## TiCoPtAl (space group #119), Nb dopant on a Ti site (NbTi), 1 in 8
r2SCAN meta-GGA results
density of states N(E) averaged over approximately E<sub>F</sub> ± 0.4 eV: 0.590 states/eV per atom